Q: What does LAK on r2SCAN geometries give for an O atom (neighbours Ga at 1.92 Å (which has 5 O), In at 2.10 Å (3 O), In at 2.25 Å (5 O); 2.56 Å from the defect) at an O vacancy (charge +1; the missing O was bonded to 3 In; nearest metals In at 1.7 Å, In at 2.2 Å, In at 2.3 Å, Ga at 3.1 Å and Zn at 3.4 Å) in amorphous InGaZnO_x (In/Ga/Zn molar ratio 2/3/1) (remark: a learned potential made the glass; this form is never the stable one in HSE06)?
A: The Ns↑ − Ns↓ in the atom's PAW sphere is 0.008 electrons and the on-site p spin magnetisation within the PAW radius is 0.096 electrons.

Q: What does HSE06 on r2SCAN geometries give for an O atom (neighbours Ga at 1.82 Å (which has 3 O), Zn at 1.92 Å (4 O), In at 2.14 Å (6 O); 2.72 Å from the defect) at an O vacancy (charge +1; the missing O was bonded to 1 Ga and 3 Zn; nearest metals Ga at 1.6 Å, Zn at 2.0 Å, Zn at 2.1 Å, Zn at 2.3 Å and Zn at 3.3 Å) in amorphous InGaZnO_x (In/Ga/Zn molar ratio 1/1/2) (remark: a learned potential made the glass; this form is never the stable one in HSE06)?
A: The Ns↑ − Ns↓ in the atom's PAW sphere is 0.005 electrons and the on-site p spin magnetisation within the PAW radius is 0.057 electrons.

Q: What does HSE06 on r2SCAN geometries give for an O atom (neighbours Ga at 1.82 Å (which has 3 O), In at 2.08 Å (5 O), In at 2.14 Å (6 O); 3.2 Å from the defect) at an O vacancy holding one H (charge 0; as H on metal; the missing O was bonded to 1 In, 1 Ga and 1 Zn; nearest metals Zn at 1.8 Å, Ga at 1.8 Å, In at 2.5 Å, Ga at 3.1 Å and Zn at 3.2 Å) in amorphous InGaZnO_x (In/Ga/Zn molar ratio 1/3/2) (remark: a learned potential made the glass; this form is never the stable one in HSE06)?
A: The Ns↑ − Ns↓ in the atom's PAW sphere is 0.006 electrons and the on-site p spin magnetisation within the PAW radius is 0.043 electrons.

Task: estimate the HSE06 on r2SCAN geometries result for an H atom (neighbours Zn at 1.67 Å (which has 3 O), Zn at 1.70 Å (4 O); nearest O at 2.57 and 2.63 Å) at interstitial H (charge 0; as H on metal; nearest metals Zn at 1.7 Å, Zn at 1.7 Å, Zn at 3.3 Å, Ga at 3.4 Å and In at 3.5 Å) in amorphous In-Ga-Zn oxide (In:Ga:Zn = 1:1:4) (remark: a learned potential made the glass; the structure isn't a minimum in HSE06; this form is never the stable one in HSE06).
Answer: Ns↑ − Ns↓ in the atom's PAW sphere 0.157 electrons

Q: What does HSE06 on r2SCAN geometries give for a Zn atom (neighbours O at 1.84, 1.90 and 1.97 Å; nearest metal Ga at 3.14 Å; 2.07 Å from the defect) at an O vacancy (charge +1; the missing O was bonded to 2 Ga and 1 Zn; nearest metals Ga at 1.8 Å, Zn at 2.1 Å, Ga at 2.7 Å, Zn at 3.1 Å and Zn at 3.6 Å) in InGaZnO₄ (amorphous, low density, 5.24 g/cm³) (remark: a learned potential made the glass; this form is never the stable one in HSE06)?
A: The Ns↑ − Ns↓ in the atom's PAW sphere is 0.003 electrons, the on-site p spin magnetisation within the PAW radius is 0.012 electrons and the on-site d spin population (PAW sphere) is 0.011 electrons.

Task: estimate the r²SCAN result for a Zn atom (neighbours O at 1.89, 1.97, 2.07 and 2.10 Å; H at 1.76 Å; nearest metal In at 3.00 Å; 1.76 Å from the defect) at interstitial H (charge 0; as H on metal; nearest metals Zn at 1.8 Å, Zn at 1.8 Å, In at 2.9 Å, In at 3.0 Å and Zn at 3.2 Å) in amorphous In-Zn mixed oxide with a molar In-to-Zn ratio of 1:1 (remark: a learned potential made the glass; the structure isn't a minimum in HSE06; this form is never the stable one in HSE06).
Answer: Ns↑ − Ns↓ in the atom's PAW sphere -0.006 electrons, on-site p spin magnetisation within the PAW radius 0.004 electrons and on-site d spin population (PAW sphere) 0.075 electrons

Task: estimate the HSE06 on r2SCAN geometries result for an O atom (neighbours Ga at 1.92 Å (which has 4 O), Ga at 1.94 Å (4 O), In at 2.34 Å (5 O), In at 2.38 Å (6 O); 3.14 Å from the defect) at an O vacancy holding two H (charge +1; as H2; the missing O was bonded to 1 In, 1 Ga and 1 Zn; nearest metals Ga at 2.0 Å, Zn at 2.0 Å, In at 2.9 Å, Ga at 3.1 Å and Ga at 3.2 Å) in amorphous InGaZnO_x (In/Ga/Zn molar ratio 1/2/1) (remark: a learned potential made the glass; this form is never the stable one in HSE06).
Answer: Ns↑ − Ns↓ in the atom's PAW sphere 0.004 electrons and on-site p spin magnetisation within the PAW radius 0.045 electrons

Q: What does r²SCAN give for an In atom (neighbours O at 2.08, 2.10, 2.17, 2.17 and 2.18 Å; nearest metal In at 3.10 Å; 4.93 Å from the defect) at an O vacancy (charge +1; the missing O was bonded to 3 In and 1 Ga; nearest metals Ga at 1.8 Å, In at 2.3 Å, In at 2.6 Å, In at 2.7 Å and In at 3.7 Å) in amorphous InGaZnO_x (In/Ga/Zn molar ratio 3/2/1) (remark: a learned potential made the glass; this form is never the stable one in HSE06)?
A: The Ns↑ − Ns↓ in the atom's PAW sphere is 0.003 electrons, the on-site p spin magnetisation within the PAW radius is 0.001 electrons and the on-site d spin population (PAW sphere) is 0.000 electrons.

Task: estimate the HSE06 on r2SCAN geometries result for a Zn atom (neighbours O at 1.90, 2.00 and 2.00 Å; nearest metal Zn at 2.84 Å; 1.88 Å from the defect) at an O vacancy (charge +1; the missing O was bonded to 1 Ga and 3 Zn; nearest metals Zn at 1.7 Å, Zn at 1.9 Å, Zn at 2.2 Å, Zn at 2.9 Å and Ga at 2.9 Å) in amorphous InGaZnO_x (In/Ga/Zn molar ratio 1/3/6) (remark: a learned potential made the glass; this form is never the stable one in HSE06).
Answer: Ns↑ − Ns↓ in the atom's PAW sphere 0.025 electrons, on-site p spin magnetisation within the PAW radius 0.027 electrons and on-site d spin population (PAW sphere) 0.008 electrons

Task: estimate the HSE06 on r2SCAN geometries result for an O atom (neighbours Ga at 1.93 Å (which has 6 O), Ga at 1.95 Å (5 O), Ga at 1.96 Å (5 O), Ga at 2.04 Å (4 O); 4.39 Å from the defect) at an O vacancy holding one H (charge 0; as H on metal; the missing O was bonded to 3 Ga; nearest metals Ga at 1.8 Å, Ga at 2.0 Å, Ga at 2.6 Å, Ga at 2.7 Å and Ga at 3.0 Å) in amorphous Ga₂O₃ (remark: a learned potential made the glass; it may ionize in a larger cell; this form is never the stable one in HSE06).
Answer: Ns↑ − Ns↓ in the atom's PAW sphere 0.008 electrons and on-site p spin magnetisation within the PAW radius 0.033 electrons

Task: estimate the LAK on r2SCAN geometries result for an H atom (neighbours Ga at 1.64 Å (which has 4 O), In at 2.14 Å (5 O); nearest O at 2.49 and 2.56 Å) at an O vacancy holding one H (charge 0; as H on metal; the missing O was bonded to 1 In and 2 Ga; nearest metals In at 1.6 Å, Ga at 2.0 Å, Ga at 2.7 Å, Ga at 3.5 Å and In at 3.7 Å) in amorphous In-Ga mixed oxide with a molar In-to-Ga ratio of 1:1 (remark: a learned potential made the glass; this form is never the stable one in HSE06).
Answer: Ns↑ − Ns↓ in the atom's PAW sphere 0.004 electrons

Task: estimate the r²SCAN result for an O atom (neighbours Ga at 1.87 Å (which has 3 O), Zn at 1.92 Å (4 O), Zn at 2.06 Å (4 O), Zn at 2.19 Å (4 O); 2.81 Å from the defect) at an O vacancy (charge +1; the missing O was bonded to 2 Ga and 1 Zn; nearest metals Ga at 1.6 Å, Zn at 2.0 Å, Ga at 2.9 Å, Zn at 3.0 Å and Ga at 3.4 Å) in amorphous Ga-Zn mixed oxide with a molar Ga-to-Zn ratio of 1:5 (remark: a learned potential made the glass; this form is never the stable one in HSE06).
Answer: Ns↑ − Ns↓ in the atom's PAW sphere 0.007 electrons and on-site p spin magnetisation within the PAW radius 0.064 electrons

Task: estimate the HSE06 on r2SCAN geometries result for an In atom (neighbours O at 2.03, 2.03, 2.15 and 2.24 Å; nearest metal Zn at 3.01 Å; 2.07 Å from the defect) at an O vacancy (charge +1; the missing O was bonded to 1 In, 1 Ga and 1 Zn; nearest metals Ga at 1.7 Å, Zn at 2.0 Å, In at 2.1 Å, In at 3.3 Å and Zn at 3.4 Å) in amorphous InGaZnO_x (In/Ga/Zn molar ratio 2/1/2) (remark: a learned potential made the glass; the structure isn't a minimum in HSE06; this form is never the stable one in HSE06).
Answer: Ns↑ − Ns↓ in the atom's PAW sphere 0.008 electrons, on-site p spin magnetisation within the PAW radius 0.021 electrons and on-site d spin population (PAW sphere) 0.011 electrons

Q: What does r²SCAN give for an O atom (neighbours Zn at 1.92 Å (which has 4 O), Zn at 1.98 Å (4 O), In at 2.06 Å (5 O); 2.48 Å from the defect) at interstitial H (charge 0; as H on metal; nearest metals Zn at 1.7 Å, Zn at 1.7 Å, Zn at 2.4 Å, Zn at 2.5 Å and Zn at 2.9 Å) in amorphous In-Zn mixed oxide with a molar In-to-Zn ratio of 1:5 (remark: a learned potential made the glass; the structure isn't a minimum in HSE06; this form is never the stable one in HSE06)?
A: The Ns↑ − Ns↓ in the atom's PAW sphere is 0.004 electrons and the on-site p spin magnetisation within the PAW radius is 0.108 electrons.

Task: estimate the LAK on r2SCAN geometries result for a Zn atom (neighbours O at 1.93, 1.93 and 1.94 Å; H at 1.78 Å; nearest metal Zn at 3.07 Å; 1.78 Å from the defect) at interstitial H (charge 0; as H on metal; nearest metals Zn at 1.8 Å, Zn at 1.8 Å, In at 3.0 Å, In at 3.1 Å and Zn at 3.2 Å) in amorphous In-Zn oxide (In:Zn = 1:2) (remark: a learned potential made the glass; the structure isn't a minimum in HSE06; this form is never the stable one in HSE06).
Answer: Ns↑ − Ns↓ in the atom's PAW sphere -0.007 electrons, on-site p spin magnetisation within the PAW radius 0.015 electrons and on-site d spin population (PAW sphere) 0.047 electrons

Task: estimate the r²SCAN result for a Zn atom (neighbours O at 1.89, 2.03 and 2.24 Å; nearest metal Zn at 2.93 Å; 1.79 Å from the defect) with the most spin in its sphere at an O vacancy (charge +1; the missing O was bonded to 3 In and 1 Zn; nearest metals Zn at 1.8 Å, In at 2.2 Å, In at 2.3 Å, In at 2.5 Å and In at 3.6 Å) in amorphous InGaZnO_x (In/Ga/Zn molar ratio 5/1/3) (remark: a learned potential made the glass; it may ionize in a larger cell; this form is never the stable one in HSE06).
Answer: Ns↑ − Ns↓ in the atom's PAW sphere 0.084 electrons, on-site p spin magnetisation within the PAW radius 0.050 electrons and on-site d spin population (PAW sphere) -0.002 electrons

Task: estimate the LAK on r2SCAN geometries result for an O atom (neighbours Ga at 1.90 Å (which has 4 O), Ga at 1.91 Å (3 O), Zn at 2.04 Å (4 O), Zn at 2.30 Å (5 O); 2.41 Å from the defect) at an O vacancy (charge +1; the missing O was bonded to 2 Ga and 1 Zn; nearest metals Ga at 1.6 Å, Zn at 2.6 Å, Ga at 2.7 Å, Ga at 3.1 Å and Zn at 3.2 Å) in amorphous Ga-Zn mixed oxide with a molar Ga-to-Zn ratio of 1:1 (remark: a learned potential made the glass; this form is never the stable one in HSE06).
Answer: Ns↑ − Ns↓ in the atom's PAW sphere 0.010 electrons and on-site p spin magnetisation within the PAW radius 0.055 electrons

Task: estimate the LAK on r2SCAN geometries result for a Zn atom (neighbours O at 1.89, 1.90 and 1.95 Å; H at 1.74 Å; nearest metal Zn at 2.70 Å; 1.74 Å from the defect) at interstitial H (charge 0; as H on metal; nearest metals Zn at 1.7 Å, Zn at 1.9 Å, In at 2.1 Å, In at 2.7 Å and Zn at 3.1 Å) in amorphous In-Zn oxide (In:Zn = 1:3) (remark: a learned potential made the glass; the structure isn't a minimum in HSE06; this form is never the stable one in HSE06).
Answer: Ns↑ − Ns↓ in the atom's PAW sphere -0.007 electrons, on-site p spin magnetisation within the PAW radius 0.014 electrons and on-site d spin population (PAW sphere) 0.046 electrons

Q: What does HSE06 on r2SCAN geometries give for an O atom (neighbours Ga at 1.87 Å (which has 3 O), Zn at 2.00 Å (4 O), In at 2.22 Å (6 O); 2.89 Å from the defect) at an O vacancy (charge +1; the missing O was bonded to 1 In, 1 Ga and 1 Zn; nearest metals Ga at 1.8 Å, Zn at 2.1 Å, In at 2.4 Å, Zn at 3.3 Å and Zn at 3.8 Å) in amorphous InGaZnO_x (In/Ga/Zn molar ratio 5/1/6) (remark: a learned potential made the glass; it may ionize in a larger cell; this form is never the stable one in HSE06)?
A: The Ns↑ − Ns↓ in the atom's PAW sphere is 0.008 electrons and the on-site p spin magnetisation within the PAW radius is 0.051 electrons.

Q: What does LAK on r2SCAN geometries give for an O atom (neighbours Ga at 1.90 Å (which has 4 O), Zn at 2.00 Å (4 O), Zn at 2.10 Å (4 O), In at 2.20 Å (3 O); 3.19 Å from the defect) at an O vacancy (charge +1; the missing O was bonded to 2 In and 2 Zn; nearest metals In at 1.9 Å, Zn at 2.1 Å, In at 2.4 Å, Zn at 2.5 Å and Zn at 3.5 Å) in amorphous In-Ga-Zn oxide (In:Ga:Zn = 2:1:3) (remark: a learned potential made the glass; this form is never the stable one in HSE06)?
A: The Ns↑ − Ns↓ in the atom's PAW sphere is 0.005 electrons and the on-site p spin magnetisation within the PAW radius is 0.050 electrons.

Task: estimate the HSE06 on r2SCAN geometries result for an In atom (neighbours O at 2.05, 2.23, 2.27 and 2.30 Å; nearest metal In at 3.10 Å; 1.74 Å from the defect) with the most spin in its sphere at an O vacancy (charge +1; the missing O was bonded to 3 In and 1 Zn; nearest metals In at 1.7 Å, Zn at 2.4 Å, In at 2.7 Å, In at 2.9 Å and In at 2.9 Å) in amorphous In-Zn mixed oxide with a molar In-to-Zn ratio of 5:1 (remark: a learned potential made the glass; it may ionize in a larger cell; this form is never the stable one in HSE06).
Answer: Ns↑ − Ns↓ in the atom's PAW sphere 0.150 electrons, on-site p spin magnetisation within the PAW radius 0.049 electrons and on-site d spin population (PAW sphere) 0.001 electrons

Task: estimate the HSE06 on r2SCAN geometries result for an In atom (neighbours O at 2.10, 2.14, 2.20, 2.23 and 2.25 Å; nearest metal In at 3.07 Å; 3.64 Å from the defect) at interstitial H (charge 0; as H on metal; nearest metals Zn at 1.7 Å, Zn at 2.4 Å, In at 2.8 Å, In at 3.1 Å and Zn at 3.2 Å) in amorphous In-Zn mixed oxide with a molar In-to-Zn ratio of 2:1 (remark: a learned potential made the glass; the structure isn't a minimum in HSE06; this form is never the stable one in HSE06).
Answer: Ns↑ − Ns↓ in the atom's PAW sphere -0.001 electrons, on-site p spin magnetisation within the PAW radius 0.000 electrons and on-site d spin population (PAW sphere) 0.000 electrons

Q: What does r²SCAN give for an In atom (neighbours O at 2.06, 2.11, 2.15, 2.17 and 2.29 Å; nearest metal Ga at 3.15 Å; 2.58 Å from the defect) at an O vacancy (charge +1; the missing O was bonded to 1 In and 2 Ga; nearest metals Ga at 1.5 Å, Ga at 2.5 Å, In at 2.6 Å, In at 3.4 Å and Ga at 3.6 Å) in amorphous In-Ga mixed oxide with a molar In-to-Ga ratio of 1:5 (remark: a learned potential made the glass; this form is never the stable one in HSE06)?
A: The Ns↑ − Ns↓ in the atom's PAW sphere is 0.005 electrons, the on-site p spin magnetisation within the PAW radius is 0.002 electrons and the on-site d spin population (PAW sphere) is 0.002 electrons.

Q: What does r²SCAN give for an H atom (neighbours Ga at 1.65 Å (which has 4 O), Ga at 1.79 Å (4 O); nearest O at 2.47 and 2.49 Å) at an O vacancy holding one H (charge 0; as H on metal; the missing O was bonded to 3 Ga; nearest metals Ga at 1.7 Å, Ga at 1.7 Å, Ga at 2.0 Å, Ga at 3.3 Å and Zn at 3.4 Å) in amorphous Ga-Zn mixed oxide with a molar Ga-to-Zn ratio of 2:1 (remark: a learned potential made the glass; this form is never the stable one in HSE06)?
A: The Ns↑ − Ns↓ in the atom's PAW sphere is 0.033 electrons.

Q: What does HSE06 on r2SCAN geometries give for an In atom (neighbours O at 2.10, 2.11, 2.12, 2.20, 2.30 and 2.39 Å; nearest metal In at 3.15 Å; 5.21 Å from the defect) at an O vacancy (charge +1; the missing O was bonded to 3 In; nearest metals In at 1.7 Å, In at 2.1 Å, In at 2.7 Å, In at 3.0 Å and In at 3.5 Å) in amorphous InGaZnO_x (In/Ga/Zn molar ratio 10/1/1) (remark: a learned potential made the glass; the structure isn't a minimum in HSE06; this form is never the stable one in HSE06)?
A: The Ns↑ − Ns↓ in the atom's PAW sphere is 0.002 electrons, the on-site p spin magnetisation within the PAW radius is 0.002 electrons and the on-site d spin population (PAW sphere) is 0.001 electrons.

Q: What does HSE06 on r2SCAN geometries give for an O atom (neighbours Ga at 2.05 Å (which has 5 O), In at 2.08 Å (5 O), In at 2.14 Å (4 O); 2.84 Å from the defect) at an O vacancy (charge +1; the missing O was bonded to 3 In; nearest metals In at 1.9 Å, In at 2.2 Å, In at 2.3 Å, Ga at 3.0 Å and Zn at 3.1 Å) in amorphous InGaZnO_x (In/Ga/Zn molar ratio 4/2/3) (remark: a learned potential made the glass; it may ionize in a larger cell; this form is never the stable one in HSE06)?
A: The Ns↑ − Ns↓ in the atom's PAW sphere is 0.006 electrons and the on-site p spin magnetisation within the PAW radius is 0.053 electrons.